{"compound": "WAs2", "space_group": "C2/m", "system": "+2% uniaxial strain along [010]", "method": "OFR2", "density of states N(E) averaged over approximately EF ± 0.2 eV [states/eV per atom]": 0.414, "energy difference ΔE with respect to the unstrained lattice [meV per atom]": 3.745, "axial stress under uniaxial loading (tensile positive) [GPa]": 3.418}
{"compound": "famatinite-type Cu₃AsSe₄", "system": "+4.5% shear strain between [110] and [001]", "method": "optB88-vdW", "density of states N(E) averaged over approximately EF ± 0.2 eV [states/eV per atom]": 0.330}
{"compound": "In₃GaN₂As₂", "space_group": "No. 35", "method": "rev-vdW-DF2", "density of states N(E) averaged over approximately EF ± 0.2 eV [states/eV per atom]": 0.199}
{"compound": "Mg₂HfZrPt₄", "space_group": "No. 123", "method": "HSE06 hybrid DFT", "density of states N(E) averaged over approximately EF ± 0.2 eV [states/eV per atom]": 0.397}
{"compound": "LaAuGa₂", "space_group": "No. 166", "method": "r2SCAN+SOC", "density of states N(E) averaged over approximately EF ± 0.2 eV [states/eV per atom]": 0.430, "⟨vF⟩ [10⁵ m/s]": 5.932}
{"compound": "TaCoGe", "space_group": "No. 129", "system": "+0.75% uniaxial strain along [001]", "method": "HISS", "density of states N(E) averaged over approximately EF ± 0.2 eV [states/eV per atom]": 0.254, "energy difference ΔE with respect to the unstrained lattice [meV per atom]": 0.884, "axial stress under uniaxial loading (tensile positive) [GPa]": 2.673}
{"compound": "IrRhAgGa", "space_group": "No. 216", "method": "r2SCAN meta-GGA", "density of states N(E) averaged over approximately EF ± 0.2 eV [states/eV per atom]": 0.910, "⟨vF⟩ [10⁵ m/s]": 3.993}
{"compound": "YMn₂Cu", "space_group": "No. 160", "method": "AM05", "density of states N(E) averaged over approximately EF ± 0.2 eV [states/eV per atom]": 0.514, "⟨vF⟩ [10⁵ m/s]": 1.809}
{"compound": "Nb6IrAl", "space_group": "Pm-3", "method": "r2SCAN+SOC", "density of states N(E) averaged over approximately EF ± 0.2 eV [states/eV per atom]": 0.814}
{"compound": "Zr₂Ir₃In₂", "space_group": "No. 166", "method": "r2SCAN+SOC", "density of states N(E) averaged over approximately EF ± 0.2 eV [states/eV per atom]": 0.285}
{"compound": "ZrIrAl", "space_group": "P63/mmc", "method": "vdW-DF-C09", "density of states N(E) averaged over approximately EF ± 0.2 eV [states/eV per atom]": 0.445}
{"compound": "ZrRhPdAg", "space_group": "No. 47", "method": "r2SCAN meta-GGA", "density of states N(E) averaged over approximately EF ± 0.2 eV [states/eV per atom]": 0.200, "⟨vF⟩ [10⁵ m/s]": 4.135}
{"compound": "W₂RuPt", "space_group": "No. 123", "method": "DFT-LDA", "density of states N(E) averaged over approximately EF ± 0.2 eV [states/eV per atom]": 0.504, "⟨vF⟩ [10⁵ m/s]": 6.263, "Hill shear modulus [GPa]": 190.2, "isotropic Young's modulus in the Voigt–Reuss–Hill (VRH) scheme [GPa]": 483.4, "single-crystal elastic constant C11 [GPa]": 500.8, "single-crystal elastic constant C12 [GPa]": 313.2}
{"compound": "Zr2LiAu", "space_group": "P4/mmm", "method": "HSE06 hybrid DFT", "density of states N(E) averaged over approximately EF ± 0.2 eV [states/eV per atom]": 0.850, "⟨vF⟩ [10⁵ m/s]": 4.521}
{"compound": "Hf₄AuGaN₂", "space_group": "No. 187", "method": "HSE06 hybrid DFT", "density of states N(E) averaged over approximately EF ± 0.2 eV [states/eV per atom]": 0.280}
{"compound": "HfTaCd", "space_group": "No. 129", "method": "GAM", "density of states N(E) averaged over approximately EF ± 0.2 eV [states/eV per atom]": 0.791}
{"compound": "InAl₂NSb₂", "space_group": "No. 8", "method": "revTPSS", "density of states N(E) averaged over approximately EF ± 0.2 eV [states/eV per atom]": 0.266}
{"compound": "ZrHfN2", "space_group": "R-3m", "system": "on the lattice of YHfN2", "method": "DFT-LDA", "density of states N(E) averaged over approximately EF ± 0.2 eV [states/eV per atom]": 0.332, "⟨vF⟩ [10⁵ m/s]": 7.927}
{"compound": "Ta₂ZrSi₂C₅", "space_group": "No. 156", "method": "OFR2", "density of states N(E) averaged over approximately EF ± 0.2 eV [states/eV per atom]": 0.346}
{"compound": "CuAu₂PdIn", "space_group": "No. 156", "method": "BEEF-vdW", "remark": "doubtful: this method may have relaxed the cell to another structure than the given one", "density of states N(E) averaged over approximately EF ± 0.2 eV [states/eV per atom]": 0.406}
{"compound": "RhSn₂", "space_group": "No. 140", "system": "+2% biaxial strain in the (001) plane, other dimensions held", "method": "DFT (PBEsol)", "density of states N(E) averaged over approximately EF ± 0.2 eV [states/eV per atom]": 0.409, "energy difference ΔE with respect to the unstrained lattice [meV per atom]": 13.66, "average of the two in-plane principal stresses (tension taken as positive) [GPa]": 5.406}
{"compound": "Au₂In₃Ag", "space_group": "No. 115", "method": "r2SCAN meta-GGA", "density of states N(E) averaged over approximately EF ± 0.2 eV [states/eV per atom]": 0.354, "isotropically averaged Drude plasma energy [eV]": 7.160, "basal-plane Drude plasma energy ħω_p [eV]": 7.348, "c-axis Drude plasma frequency [eV]": 6.767, "orientation-averaged ρλ product [10⁻¹⁶ Ω m²]": 11.32, "in-plane ρλ product [10⁻¹⁶ Ω m²]": 10.85}
{"compound": "CuAuIn₂", "space_group": "No. 123", "system": "at 10 GPa", "method": "HSE06 hybrid DFT", "density of states N(E) averaged over approximately EF ± 0.2 eV [states/eV per atom]": 0.222}
{"compound": "LiTeF₆", "space_group": "No. 225", "system": "on the lattice of AgTeF6", "method": "DFT-LDA", "density of states N(E) averaged over approximately EF ± 0.2 eV [states/eV per atom]": 0.503}
{"compound": "La3P2Se", "space_group": "Immm", "system": "on the lattice of La3P2S", "method": "HSE06 hybrid DFT", "density of states N(E) averaged over approximately EF ± 0.2 eV [states/eV per atom]": 0.235}
{"compound": "HfZrTa2N4", "space_group": "Pmm2", "method": "vdW-DF3-opt2", "density of states N(E) averaged over approximately EF ± 0.2 eV [states/eV per atom]": 0.307}
{"compound": "NbIr₂", "space_group": "No. 139", "method": "r2SCAN meta-GGA", "density of states N(E) averaged over approximately EF ± 0.2 eV [states/eV per atom]": 1.348, "⟨vF⟩ [10⁵ m/s]": 2.877}
{"compound": "NbRu₂Cu", "space_group": "No. 123", "method": "DFT-LDA", "density of states N(E) averaged over approximately EF ± 0.2 eV [states/eV per atom]": 1.063, "⟨vF⟩ [10⁵ m/s]": 3.058}
{"compound": "TiRh₅", "space_group": "No. 65", "system": "+2% uniaxial strain along [001], other dimensions held", "method": "DFT-LDA", "density of states N(E) averaged over approximately EF ± 0.2 eV [states/eV per atom]": 1.081, "energy difference ΔE with respect to the unstrained lattice [meV per atom]": 7.279, "axial stress under uniaxial loading (tensile positive) [GPa]": 8.127}
{"compound": "TaNbMo3", "space_group": "I4mm", "method": "MS1", "density of states N(E) averaged over approximately EF ± 0.2 eV [states/eV per atom]": 0.522}
{"compound": "BaIn₂Ga₂", "space_group": "No. 139", "method": "r2SCAN+D3(BJ)", "density of states N(E) averaged over approximately EF ± 0.2 eV [states/eV per atom]": 0.214}
{"compound": "GeSbSe₃", "space_group": "No. 160", "system": "on the lattice of GeSbTe3", "method": "HSE03+SOC", "density of states N(E) averaged over approximately EF ± 0.2 eV [states/eV per atom]": 0.886}